hydroxylated α-Al2O3(0001), with 15.3 bridging OH per nm², C atom (in a molecule with no bond to the surface; bonded to O and 3 C; one of 4 alike) of intact adsorbed Hf(OtBu)4, coverage 0.73 per nm² / r²SCAN+rVV10 / bond length d(C-O) 1.41 Å / bonded C–C distance 1.53 Å / height above the topmost non-hydrogen atom of the adsorbate-free surface 4.0 Å
SiMe3(NHSiMe3) adsorbed on GaN(0001), with NH2 on three in four of the top Ga atoms and NH3 on the rest, coverage 0.95 per nm², intact / RPBE-D3//r²SCAN+rVV10 (remark: not checked against measurements; the slab has an unscreened polarization field) / electronic adsorption energy ΔE_ads, exothermic negative -0.62 eV
O3 adsorbate on Ru(10-15) precovered with ethylcyclopentadienyl at an areal density of 1.8 nm⁻², slab area 1.69 × 10⁻¹⁴ cm² per cell / rev-vdW-DF2 (remark: this method missed its lab check on clean surfaces; includes a transfer of charge that depends on the cell, and is probably overstated; an adsorbed state may be short-lived; only a state on top of the layer, and a chemisorbed one may have been missed; it may split as it lands) / adsorbate binding energy (negative = attractive) -1.04 eV
aqueous conversion of [As(C2O4)(OH)2]⁻ (seesaw, singlet, ligand bound by 2 carboxyl O) to [As(C2O4)(OH)2]⁻ (trigonal pyramidal, singlet, ligand bound by 1 carboxyl O), ligand, in any protonation state: oxalate / PBE0-D3(BJ)/SMD//B3LYP-D4 with no outer waters (remark: not checked against measurements) / standard ΔG at 25 °C 2.7 kJ mol⁻¹